Relaxed structures from a DFT study of Co(Me-amd)2 adsorbed on Co/Si-terminated CoSi(100) precovered with 5.1 CH3 per nm²

They can include metastable forms and reference structures, such as a clean host or a free molecule. Learned potentials proposed many of the starting structures, and made any amorphous part.

A slab (C16Co65H42N4Si64), relaxed in rev-vdW-DF2 with the first 64 atoms held:
191
Lattice="12.4992 0 0 0 12.4992 0 0 0 27.5" pbc="T T F"
Co 0 2.219 6
Co 6.25 2.219 6
Co 3.125 5.344 6
Co 9.374 5.344 6
Co 0 8.469 6
Co 6.25 8.469 6
Co 3.125 11.594 6
Co 9.374 11.594 6
Si 0.983 0 6.055
Si 7.232 0 6.055
Si 4.107 3.125 6.055
Si 10.357 3.125 6.055
Si 0.983 6.25 6.055
Si 7.232 6.25 6.055
Si 4.107 9.374 6.055
Si 10.357 9.374 6.055
Si 4.687 0.58 6.874
Si 10.937 0.58 6.874
Co 2.468 1.562 6.929
Co 8.718 1.562 6.929
Si 1.562 3.704 6.874
Si 7.812 3.704 6.874
Co 5.593 4.687 6.929
Co 11.842 4.687 6.929
Si 4.687 6.829 6.874
Si 10.937 6.829 6.874
Co 2.468 7.812 6.929
Co 8.718 7.812 6.929
Si 1.562 9.954 6.874
Si 7.812 9.954 6.874
Co 5.593 10.937 6.929
Co 11.842 10.937 6.929
Co 4.687 2.468 8.21
Co 10.937 2.468 8.21
Co 1.562 5.593 8.21
Co 7.812 5.593 8.21
Co 4.687 8.718 8.21
Co 10.937 8.718 8.21
Co 1.562 11.842 8.21
Co 7.812 11.842 8.21
Si 0.58 1.562 8.264
Si 6.829 1.562 8.264
Si 3.704 4.687 8.264
Si 9.954 4.687 8.264
Si 0.58 7.812 8.264
Si 6.829 7.812 8.264
Si 3.704 10.937 8.264
Si 9.954 10.937 8.264
Co 5.344 0 9.138
Co 11.594 0 9.138
Si 3.125 0.983 9.084
Si 9.374 0.983 9.084
Co 2.219 3.125 9.138
Co 8.469 3.125 9.138
Si 0 4.107 9.084
Si 6.25 4.107 9.084
Co 5.344 6.25 9.138
Co 11.594 6.25 9.138
Si 3.125 7.232 9.084
Si 9.374 7.232 9.084
Co 2.219 9.374 9.138
Co 8.469 9.374 9.138
Si 0 10.357 9.084
Si 6.25 10.357 9.084
Co 0.026 2.213 10.409
Co 6.271 2.225 10.408
Co 9.397 5.349 10.409
Co 3.162 5.379 10.413
Co 0.011 8.48 10.421
Co 6.255 8.48 10.426
Co 3.131 11.595 10.426
Co 9.395 11.586 10.425
Si 4.111 3.138 10.478
Si 10.365 3.115 10.462
Si 0.989 6.257 10.484
Si 7.239 6.256 10.475
Si 4.094 9.365 10.508
Si 10.354 9.368 10.499
Si 0.977 12.479 10.501
Si 7.243 12.487 10.475
Si 10.955 0.543 11.31
Si 4.704 0.567 11.306
Co 2.497 1.505 11.343
Co 8.736 1.506 11.345
Si 1.602 3.675 11.289
Si 7.843 3.679 11.289
Co 11.867 4.64 11.327
Co 5.583 4.713 11.329
Si 10.957 6.797 11.309
Si 1.558 9.944 11.328
Si 7.834 9.922 11.336
Co 5.593 10.937 11.31
Si 4.703 6.817 11.361
Co 2.481 7.79 11.404
Co 8.71 7.787 11.36
Co 11.85 10.896 11.384
Co 10.959 2.467 12.529
Co 1.614 5.571 12.525
Co 4.715 2.476 12.553
Co 7.851 5.584 12.556
Co 4.709 8.704 12.62
Co 10.931 8.686 12.581
Co 1.574 11.849 12.603
Co 7.856 11.829 12.58
Si 6.823 1.512 12.744
Si 0.568 1.551 12.764
Si 9.956 4.667 12.763
Si 0.571 7.83 12.795
Si 6.838 7.755 12.813
Si 3.735 10.962 12.826
Si 3.739 4.706 12.889
Si 9.964 10.891 12.856
Co 2.247 3.049 13.373
Co 8.448 3.055 13.411
Si 6.34 4.008 13.38
Co 11.633 6.155 13.399
Si 6.274 10.317 13.432
Si 0.147 4.006 13.516
Co 2.273 9.38 13.452
Co 5.384 12.409 13.534
Co 11.636 12.422 13.484
Si 3.248 0.921 13.595
Si 9.514 0.914 13.565
Si 9.501 7.108 13.588
Co 8.446 9.233 13.558
Co 5.442 6.161 13.661
Si 3.225 7.164 13.675
Si 0.066 10.248 13.747
H 2.192 2.809 15.136
C 2.636 1.741 15.233
C 8.854 1.665 15.219
H 8.354 2.705 15.165
C 12.118 4.692 15.232
H 11.713 5.767 15.219
Co 7.091 7.718 15.336
C 2.529 10.178 15.263
C 11.798 0.364 15.434
H 9.067 4.836 15.414
C 2.494 6.824 15.431
H 1.399 6.9 15.402
N 8.939 6.922 15.417
H 3.606 10.283 15.434
C 5.477 0.329 15.493
N 8.484 9.173 15.489
C 12.024 9.716 15.527
H 2.053 11.145 15.483
H 5.529 1.421 15.631
H 11.791 1.451 15.609
H 10.928 9.73 15.563
H 7.909 11.175 15.56
H 8.073 1.05 15.686
H 1.838 1.18 15.735
H 11.339 4.08 15.704
H 2.767 5.801 15.737
N 5.733 6.253 15.715
H 12.364 8.684 15.705
H 6.69 4.377 15.799
H 0.251 12.458 15.806
H 9.696 1.809 15.908
H 3.488 1.883 15.909
H 0.514 4.746 15.868
H 2.112 9.422 15.948
H 6.391 12.391 15.919
H 10.987 12.406 16.024
C 9.133 5.661 16.138
H 4.617 12.443 16.061
H 2.866 7.553 16.161
C 8.814 8.056 16.22
N 5.508 8.426 16.198
C 8.388 10.444 16.218
H 4.981 4.345 16.27
C 5.913 4.932 16.34
H 12.422 10.378 16.307
H 9.404 10.806 16.448
H 10.118 5.637 16.624
C 5.236 7.206 16.593
H 5.558 10.478 16.565
H 8.358 5.525 16.904
C 5.311 9.549 17.089
H 7.821 10.363 17.156
H 6.217 4.998 17.399
H 4.259 9.625 17.409
C 9.293 8.086 17.64
H 10.395 8.182 17.649
H 4.083 5.914 17.89
C 4.625 6.866 17.921
H 5.943 9.471 17.996
H 9.028 7.169 18.179
H 3.933 7.657 18.232
H 8.879 8.94 18.187
H 5.41 6.794 18.694

A slab (C16Co65H42N4Si64), relaxed in rev-vdW-DF2 with the first 64 atoms held:
191
Lattice="12.4992 0 0 0 12.4992 0 0 0 27.5" pbc="T T F"
Co 0 2.219 6
Co 6.25 2.219 6
Co 3.125 5.344 6
Co 9.374 5.344 6
Co 0 8.469 6
Co 6.25 8.469 6
Co 3.125 11.594 6
Co 9.374 11.594 6
Si 0.983 0 6.055
Si 7.232 0 6.055
Si 4.107 3.125 6.055
Si 10.357 3.125 6.055
Si 0.983 6.25 6.055
Si 7.232 6.25 6.055
Si 4.107 9.374 6.055
Si 10.357 9.374 6.055
Si 4.687 0.58 6.874
Si 10.937 0.58 6.874
Co 2.468 1.562 6.929
Co 8.718 1.562 6.929
Si 1.562 3.704 6.874
Si 7.812 3.704 6.874
Co 5.593 4.687 6.929
Co 11.842 4.687 6.929
Si 4.687 6.829 6.874
Si 10.937 6.829 6.874
Co 2.468 7.812 6.929
Co 8.718 7.812 6.929
Si 1.562 9.954 6.874
Si 7.812 9.954 6.874
Co 5.593 10.937 6.929
Co 11.842 10.937 6.929
Co 4.687 2.468 8.21
Co 10.937 2.468 8.21
Co 1.562 5.593 8.21
Co 7.812 5.593 8.21
Co 4.687 8.718 8.21
Co 10.937 8.718 8.21
Co 1.562 11.842 8.21
Co 7.812 11.842 8.21
Si 0.58 1.562 8.264
Si 6.829 1.562 8.264
Si 3.704 4.687 8.264
Si 9.954 4.687 8.264
Si 0.58 7.812 8.264
Si 6.829 7.812 8.264
Si 3.704 10.937 8.264
Si 9.954 10.937 8.264
Co 5.344 0 9.138
Co 11.594 0 9.138
Si 3.125 0.983 9.084
Si 9.374 0.983 9.084
Co 2.219 3.125 9.138
Co 8.469 3.125 9.138
Si 0 4.107 9.084
Si 6.25 4.107 9.084
Co 5.344 6.25 9.138
Co 11.594 6.25 9.138
Si 3.125 7.232 9.084
Si 9.374 7.232 9.084
Co 2.219 9.374 9.138
Co 8.469 9.374 9.138
Si 0 10.357 9.084
Si 6.25 10.357 9.084
Co 0.016 2.225 10.43
Co 6.281 2.224 10.418
Co 3.146 5.348 10.427
Co 9.379 5.337 10.412
Co 0.016 8.492 10.411
Co 6.27 8.464 10.418
Co 3.129 11.602 10.416
Co 9.399 11.604 10.412
Si 4.125 3.125 10.477
Si 10.351 3.104 10.494
Si 7.231 6.241 10.499
Si 0.988 6.257 10.472
Si 4.115 9.366 10.474
Si 10.358 9.375 10.486
Si 0.971 12.498 10.504
Si 7.238 12.498 10.478
Si 4.713 0.556 11.294
Si 10.944 0.552 11.319
Co 2.469 1.584 11.332
Si 1.585 3.698 11.324
Si 7.828 3.687 11.314
Co 11.858 4.666 11.309
Si 4.719 6.801 11.326
Si 10.936 6.804 11.308
Co 2.465 7.814 11.306
Co 8.721 7.784 11.322
Si 1.571 9.935 11.324
Si 7.831 9.906 11.316
Co 5.6 10.885 11.341
Co 8.738 1.525 11.39
Co 5.608 4.663 11.37
Co 11.851 10.898 11.406
Co 10.962 8.677 12.545
Co 7.824 11.797 12.525
Co 4.727 2.452 12.565
Co 10.965 2.454 12.595
Co 1.601 5.607 12.579
Co 7.842 5.603 12.614
Co 4.745 8.708 12.578
Co 1.567 11.825 12.602
Si 9.964 4.662 12.749
Si 3.701 10.899 12.736
Si 6.854 1.541 12.824
Si 0.634 1.552 12.831
Si 3.713 4.613 12.791
Si 9.937 10.902 12.809
Si 0.601 7.82 12.86
Si 6.841 7.762 12.864
Si 3.192 0.886 13.42
Si 0.07 4.035 13.446
Co 11.622 6.116 13.45
Si 3.18 7.195 13.403
Co 5.307 12.439 13.421
Co 11.668 12.467 13.437
Co 8.551 3.063 13.462
Co 8.474 9.213 13.537
Co 2.304 9.283 13.52
Si 6.382 3.99 13.596
Co 5.321 6.114 13.553
Si 9.482 7.155 13.592
Si 6.375 10.29 13.57
Si 9.472 0.854 13.709
Co 2.252 3.022 13.668
Si 0.132 10.235 13.69
H 11.493 6.182 15.178
C 10.433 6.656 15.225
C 5.754 11.1 15.212
H 5.168 12.096 15.152
C 11.941 0.641 15.294
Co 3.878 4.651 15.275
H 5.656 1.719 15.373
C 8.924 3.612 15.358
N 5.728 3.803 15.396
C 2.494 9.797 15.444
C 8.888 0.385 15.487
H 0.508 0.521 15.535
H 11.633 1.682 15.465
H 10.004 3.776 15.503
N 5.304 6.056 15.482
C 8.35 9.036 15.547
C 11.987 10.04 15.49
H 7.814 0.584 15.589
N 2.54 3.232 15.642
H 4.777 8.07 15.577
H 10.927 10.309 15.56
H 2.411 10.889 15.579
H 9.062 11.809 15.644
H 8.386 4.524 15.66
H 1.621 7.311 15.688
H 9.863 5.929 15.814
H 10.592 7.583 15.788
H 12.11 8.985 15.78
H 3.489 9.48 15.778
H 5.045 10.469 15.761
H 6.621 11.334 15.841
H 8.121 8.013 15.887
H 9.346 9.294 15.937
H 8.636 2.793 16.027
H 7.622 9.706 16.02
H 11.353 12.487 15.952
H 3.456 1.375 16.051
C 5.882 2.521 16.088
N 2.252 5.358 16.064
H 1.759 9.317 16.101
C 1.696 4.198 16.23
C 5.598 4.926 16.209
C 5.165 7.299 16.249
H 0.061 10.669 16.181
H 9.431 0.953 16.254
H 6.91 2.399 16.45
C 2.729 2.057 16.506
C 1.691 6.604 16.528
H 1.785 1.504 16.624
H 6.153 7.621 16.612
H 0.059 2.899 16.704
H 12.178 4.631 16.846
H 5.192 2.449 16.936
C 0.46 3.874 17.003
H 0.693 6.47 16.971
H 4.485 7.187 17.109
H 2.349 7.055 17.287
H 3.087 2.355 17.51
C 6.027 4.974 17.644
H 7.016 5.463 17.712
H 0.68 3.839 18.085
H 6.119 3.973 18.076
H 5.326 5.556 18.255

A slab (C16Co65H42N4Si64, net moment 1.2 μB), relaxed in rev-vdW-DF2 with the first 64 atoms held:
191
Lattice="12.4992 0 0 0 12.4992 0 0 0 27.5" pbc="T T F"
Co 0 2.219 6
Co 6.25 2.219 6
Co 3.125 5.344 6
Co 9.374 5.344 6
Co 0 8.469 6
Co 6.25 8.469 6
Co 3.125 11.594 6
Co 9.374 11.594 6
Si 0.983 0 6.055
Si 7.232 0 6.055
Si 4.107 3.125 6.055
Si 10.357 3.125 6.055
Si 0.983 6.25 6.055
Si 7.232 6.25 6.055
Si 4.107 9.374 6.055
Si 10.357 9.374 6.055
Si 4.687 0.58 6.874
Si 10.937 0.58 6.874
Co 2.468 1.562 6.929
Co 8.718 1.562 6.929
Si 1.562 3.704 6.874
Si 7.812 3.704 6.874
Co 5.593 4.687 6.929
Co 11.842 4.687 6.929
Si 4.687 6.829 6.874
Si 10.937 6.829 6.874
Co 2.468 7.812 6.929
Co 8.718 7.812 6.929
Si 1.562 9.954 6.874
Si 7.812 9.954 6.874
Co 5.593 10.937 6.929
Co 11.842 10.937 6.929
Co 4.687 2.468 8.21
Co 10.937 2.468 8.21
Co 1.562 5.593 8.21
Co 7.812 5.593 8.21
Co 4.687 8.718 8.21
Co 10.937 8.718 8.21
Co 1.562 11.842 8.21
Co 7.812 11.842 8.21
Si 0.58 1.562 8.264
Si 6.829 1.562 8.264
Si 3.704 4.687 8.264
Si 9.954 4.687 8.264
Si 0.58 7.812 8.264
Si 6.829 7.812 8.264
Si 3.704 10.937 8.264
Si 9.954 10.937 8.264
Co 5.344 0 9.138
Co 11.594 0 9.138
Si 3.125 0.983 9.084
Si 9.374 0.983 9.084
Co 2.219 3.125 9.138
Co 8.469 3.125 9.138
Si 0 4.107 9.084
Si 6.25 4.107 9.084
Co 5.344 6.25 9.138
Co 11.594 6.25 9.138
Si 3.125 7.232 9.084
Si 9.374 7.232 9.084
Co 2.219 9.374 9.138
Co 8.469 9.374 9.138
Si 0 10.357 9.084
Si 6.25 10.357 9.084
Co 0.019 2.227 10.415
Co 6.269 2.227 10.414
Co 3.143 5.352 10.415
Co 9.395 5.352 10.413
Co 0.019 8.477 10.414
Co 6.267 8.478 10.414
Co 3.143 11.601 10.415
Co 9.393 11.602 10.414
Si 4.108 3.12 10.485
Si 10.359 3.12 10.485
Si 0.984 6.246 10.486
Si 7.233 6.247 10.482
Si 4.108 9.371 10.486
Si 10.358 9.371 10.485
Si 0.984 12.495 10.486
Si 7.233 12.495 10.485
Si 4.706 0.555 11.319
Si 10.957 0.555 11.32
Co 2.485 1.522 11.35
Co 8.736 1.52 11.348
Si 1.583 3.681 11.32
Si 7.834 3.68 11.316
Co 5.609 4.647 11.347
Co 11.861 4.647 11.349
Si 4.706 6.806 11.319
Si 10.958 6.806 11.318
Co 2.486 7.772 11.35
Co 8.735 7.773 11.346
Si 1.582 9.931 11.32
Si 7.83 9.93 11.319
Co 5.61 10.896 11.35
Co 11.86 10.897 11.349
Co 4.717 2.482 12.561
Co 10.967 2.482 12.562
Co 1.592 5.61 12.565
Co 7.842 5.608 12.555
Co 4.716 8.733 12.565
Co 10.965 8.733 12.561
Co 1.592 11.858 12.565
Co 7.841 11.856 12.563
Si 0.566 1.559 12.794
Si 6.815 1.557 12.79
Si 3.69 4.686 12.792
Si 9.939 4.684 12.79
Si 0.564 7.81 12.792
Si 6.814 7.811 12.789
Si 3.689 10.934 12.793
Si 9.939 10.934 12.789
Co 2.234 3.06 13.423
Co 8.487 3.056 13.417
Co 5.359 6.185 13.423
Co 11.608 6.184 13.421
Co 2.231 9.307 13.424
Co 8.481 9.31 13.426
Co 5.357 12.433 13.424
Co 11.606 12.432 13.424
Si 3.253 0.93 13.585
Si 9.501 0.928 13.584
Si 6.381 4.045 13.562
Si 0.126 4.051 13.58
Si 3.255 7.18 13.587
Si 9.498 7.172 13.569
Si 0.127 10.302 13.584
Si 6.376 10.304 13.587
H 2.203 2.739 15.22
H 8.456 2.742 15.22
C 5.759 4.787 15.227
H 5.345 5.871 15.192
H 11.565 5.861 15.214
C 8.86 7.913 15.231
H 2.174 8.985 15.213
H 8.429 8.989 15.2
H 5.324 12.113 15.22
H 11.565 12.098 15.223
C 2.621 1.661 15.265
C 8.862 1.661 15.261
C 11.978 4.78 15.252
C 2.609 7.914 15.264
C 5.737 11.034 15.265
C 11.982 11.02 15.264
H 1.808 1.072 15.716
H 8.044 1.075 15.706
H 4.947 4.2 15.683
H 11.155 4.2 15.694
H 1.802 7.317 15.714
H 8.068 7.311 15.701
H 4.919 10.449 15.711
H 11.164 10.429 15.702
H 3.481 1.738 15.948
H 9.72 1.729 15.947
H 0.335 4.848 15.941
H 6.623 4.87 15.905
H 9.726 7.99 15.901
H 3.463 8.012 15.952
H 0.335 11.094 15.957
H 6.592 11.108 15.955
H 5.92 8.207 16.917
H 3.985 6.005 17.292
H 6.425 2.843 17.517
H 11.133 3.272 17.994
H 12.415 6.703 17.955
C 6.036 8.104 18.014
H 10.976 8.578 18.059
H 9.247 8.985 18.125
H 9.463 2.758 18.304
C 4.298 5.642 18.284
H 6.742 8.879 18.344
H 3.913 4.624 18.411
N 9.747 4.811 18.445
C 5.79 5.691 18.415
Co 8.14 5.808 18.431
N 6.534 6.804 18.387
N 9.649 6.955 18.367
C 6.308 3.268 18.534
C 10.487 5.923 18.494
H 5.057 8.322 18.479
C 10.241 3.468 18.615
N 6.636 4.668 18.566
H 12.45 5.042 18.604
C 10.02 8.334 18.557
C 11.968 6.022 18.696
H 5.275 3.071 18.865
H 3.826 6.294 19.035
H 6.984 2.714 19.202
H 10.12 8.595 19.628
H 10.499 3.245 19.667
H 12.194 6.429 19.695

A slab (C16Co65H42N4Si64, net moment 2.1 μB), relaxed in rev-vdW-DF2 with the first 64 atoms held:
191
Lattice="12.4992 0 0 0 12.4992 0 0 0 27.5" pbc="T T F"
Co 0 2.219 6
Co 6.25 2.219 6
Co 3.125 5.344 6
Co 9.374 5.344 6
Co 0 8.469 6
Co 6.25 8.469 6
Co 3.125 11.594 6
Co 9.374 11.594 6
Si 0.983 0 6.055
Si 7.232 0 6.055
Si 4.107 3.125 6.055
Si 10.357 3.125 6.055
Si 0.983 6.25 6.055
Si 7.232 6.25 6.055
Si 4.107 9.374 6.055
Si 10.357 9.374 6.055
Si 4.687 0.58 6.874
Si 10.937 0.58 6.874
Co 2.468 1.562 6.929
Co 8.718 1.562 6.929
Si 1.562 3.704 6.874
Si 7.812 3.704 6.874
Co 5.593 4.687 6.929
Co 11.842 4.687 6.929
Si 4.687 6.829 6.874
Si 10.937 6.829 6.874
Co 2.468 7.812 6.929
Co 8.718 7.812 6.929
Si 1.562 9.954 6.874
Si 7.812 9.954 6.874
Co 5.593 10.937 6.929
Co 11.842 10.937 6.929
Co 4.687 2.468 8.21
Co 10.937 2.468 8.21
Co 1.562 5.593 8.21
Co 7.812 5.593 8.21
Co 4.687 8.718 8.21
Co 10.937 8.718 8.21
Co 1.562 11.842 8.21
Co 7.812 11.842 8.21
Si 0.58 1.562 8.264
Si 6.829 1.562 8.264
Si 3.704 4.687 8.264
Si 9.954 4.687 8.264
Si 0.58 7.812 8.264
Si 6.829 7.812 8.264
Si 3.704 10.937 8.264
Si 9.954 10.937 8.264
Co 5.344 0 9.138
Co 11.594 0 9.138
Si 3.125 0.983 9.084
Si 9.374 0.983 9.084
Co 2.219 3.125 9.138
Co 8.469 3.125 9.138
Si 0 4.107 9.084
Si 6.25 4.107 9.084
Co 5.344 6.25 9.138
Co 11.594 6.25 9.138
Si 3.125 7.232 9.084
Si 9.374 7.232 9.084
Co 2.219 9.374 9.138
Co 8.469 9.374 9.138
Si 0 10.357 9.084
Si 6.25 10.357 9.084
Co 0.016 2.213 10.419
Co 6.268 2.223 10.409
Co 3.147 5.36 10.405
Co 9.394 5.367 10.405
Co 0.023 8.475 10.407
Co 6.267 8.479 10.424
Co 3.132 11.6 10.408
Co 9.389 11.592 10.433
Si 0.986 0.003 10.494
Si 7.228 -0.001 10.488
Si 4.109 3.116 10.474
Si 10.362 3.112 10.48
Si 0.987 6.25 10.472
Si 7.23 6.267 10.481
Si 10.367 9.348 10.494
Si 4.11 9.355 10.503
Si 4.684 0.556 11.316
Co 2.477 1.542 11.328
Co 8.725 1.547 11.322
Si 1.579 3.666 11.306
Si 7.819 3.677 11.298
Co 5.593 4.639 11.33
Co 11.853 4.625 11.339
Si 4.704 6.812 11.33
Si 10.953 6.796 11.319
Si 1.567 9.942 11.315
Si 7.814 9.927 11.318
Co 5.584 10.906 11.338
Co 11.868 10.936 11.347
Si 10.951 0.552 11.355
Co 2.494 7.779 11.354
Co 8.732 7.799 11.404
Co 1.584 5.562 12.521
Co 7.825 5.564 12.511
Co 4.736 2.468 12.554
Co 10.983 2.452 12.58
Co 4.727 8.719 12.626
Co 10.992 8.693 12.605
Co 7.773 11.799 12.59
Co 1.605 11.863 12.596
Si 10.036 10.844 12.697
Si 6.848 1.556 12.847
Si 3.69 4.694 12.767
Si 9.933 4.681 12.752
Si 0.607 7.743 12.77
Si 3.714 10.893 12.806
Si 0.592 1.519 12.886
Si 6.861 7.813 12.86
Co 5.386 6.175 13.393
Co 11.627 6.157 13.391
Co 2.221 9.298 13.406
Co 5.36 12.395 13.437
Si 9.405 1.017 13.509
Co 2.267 3.016 13.488
Co 8.493 3.035 13.505
Co 8.529 9.366 13.508
Si 3.245 0.945 13.583
Si 0.133 4.016 13.57
Si 6.365 4.033 13.565
Si 0.102 10.272 13.581
Si 6.322 10.258 13.648
Si 3.253 7.163 13.73
Si 9.49 7.159 13.68
Co 11.593 12.372 13.674
Co 9.191 11.596 14.592
C 4.19 0.428 15.225
C 5.731 4.792 15.221
C 11.95 4.752 15.216
H 11.559 5.838 15.154
H 5.402 5.899 15.172
H 2.025 9.312 15.173
C 0.918 9.62 15.226
H 5.261 12.482 15.177
H 8.559 5.542 15.289
H 1.422 12.488 15.346
C 8.864 6.584 15.412
C 8.485 2.961 15.517
C 2.363 3.371 15.451
H 10.642 9.292 15.542
N 8.598 9.73 15.482
H 4.203 9.9 15.487
N 6.28 9.914 15.501
N 11.861 0.149 15.612
H 11.104 4.181 15.625
H 4.874 4.258 15.649
H 2.433 4.449 15.621
C 2.809 6.907 15.596
H 0.39 8.745 15.627
H 1.728 6.744 15.726
H 4.341 1.352 15.799
H 7.992 7.158 15.755
H 3.616 12.195 15.807
H 7.649 2.356 15.9
H 9.427 2.528 15.889
H 3.251 2.892 15.889
H 8.395 3.966 15.948
H 6.561 4.822 15.939
H 1.483 3.016 16.004
H 0.264 4.827 15.951
H 3.347 6.05 16.021
H 0.939 10.438 15.956
C 0.721 0.325 16.115
H 9.663 6.61 16.167
H 3.093 7.798 16.175
C 7.425 9.708 16.159
C 5.016 9.824 16.221
N 9.641 12.429 16.228
H 0.957 1.375 16.339
C 9.817 9.395 16.255
C 10.894 0.283 16.526
H 4.921 8.854 16.733
H 7.607 12.388 16.685
H 9.709 8.451 16.802
H 10.078 10.195 16.963
H 4.9 10.631 16.965
H 0.904 12.24 17.036
C 8.561 0.106 17.189
H 8.489 1.137 17.57
C 7.361 9.409 17.633
H 11.92 1.656 17.846
H 7.003 8.375 17.784
C 11.228 0.804 17.905
H 8.334 9.502 18.12
H 6.65 10.074 18.141
H 8.658 11.921 18.052
H 10.334 1.127 18.446
H 11.724 0.026 18.51
